{"formula": "Nb3Ir on top of InGaP2(110)", "xc": "r2SCAN", "energy per unit interface area [J/m2]": 0.66}